DFT results

Compound; Symmetry; Case; Theory; Remark; DOS within ~0.4 eV of E_F [states/eV per atom]
tetragonal La₅AgSn₂; I4/mmm; Zn(Ag), site fraction 1/4; OFR2; -; 1.089
monoclinic Sr₃Mg₂In₉; C2/m; Si(In) (8-fold site), site fraction 1/18; r2SCAN+rVV10; -; 0.365
tetragonal Ta₂Si; I4/mcm; Li(Si), site fraction 1/8; DFT (r2SCAN); -; 0.553
tetragonal NbPt₆Ga; P4/mmm; neutral V(Ga), 32-atom simulation cell; DFT (PBEsol); -; 0.488
Ir5Sn7; I4mm; Ga substituting for Sn (site 2 of 3), 1 in 21; HSE12s; -; 0.317
Pt2Sn3; P63/mmc; Ga substituting for Sn (10-fold site), 16.7% Ga; DFT-LDA; -; 0.326
rhombohedral WSiC₂; R3m; Ge(C) (site 3 of 8), 3.12% Ge doping; optB88-vdW; doubtful: the cells may differ in a second way, such as a distortion that only some of them made, so their differences needn't come from the stated change; 0.283
orthorhombic PtNi₂B; Cmcm; neutral Oᵢ, 24-atom simulation cell; DFT (r2SCAN); -; 0.620
Pd2Au8Al; C2/m; -; HSEsol; -; 0.281
orthorhombic Pt₃Ni₂CuAl₆; Cmmm; -; hybrid DFT (HSE06); -; 0.266
Ta4Nb2C3; P3m1; N substituting for C (site 1 of 3), 1 in 12; r2SCAN+SOC; -; 0.288
rhombohedral Hf₂WTiC₄; R3m; P(C) (next to 3 Hf and 3 W), site fraction 1/16; DFT (r2SCAN); -; 0.177